Calculated properties

Formula	Space group	Case	Theory	Remark	Electron affinity [eV]	observed
monoclinic AlGaO3	C2/m	(100) surface, 10.4 Å film	HSE06@PBE	-	3.99	-
monoclinic disilver carbonate(001) surface	-	10.0 Å slab	RPBE	-	4.65	-
InAlS3	R-3	(10-10) surface, 7.3 Å film	PBE+D3	-	4.96	-
Sb2Se2Te	-	sheet, under +1.5% of biaxial strain in its plane	DFT (PBE)	doubtful	4.56	-
ScInGa2O6(10-10) surface	P-3m1	11.5 Å slab	DFT (PBEsol)	-	4.54	-
ordered InP0.5Sb0.5	-	slab model of the (11-20) surface, around 9 Å thick, {110} surface in the parent cubic setting, substitutional As on the outermost Sb sites	revPBE+D3(BJ)	-	3.95	-
aluminium nitride (AlN)	-	(10-10) surface plane, 8.1 Å slab	DFT (PBEsol)	-	3.17	AlN (wurtzite, P63mc): electron affinity 1.9 eV (298 K)
GeSiCSn(11-20) surface	R3m	3.8 Å slab	DFT (PBE)	-	4.02	-
quartz (silicon(IV) oxide)	P3221	(0001) surface plane, 12.7 Å slab	HSE06@PBE	-	4.04	SiO2 (amorphous): electron affinity 0.9 eV (300 K, approximate)
wurtzite carborundum(10-10) surface	-	16.1 Å layer with hydrogen surface passivation	r2SCAN meta-GGA	-	2.18	-
ordered Si0.5Ge0.25Sn0.25(11-20) surface	R3m	6.2 Å layer with hydrogen surface passivation	DFT (PBE)	-	3.36	-
CdHgZnTe3(11-20) surface	P3m1	9.0 Å slab	DFT (PBEsol)	-	3.93	-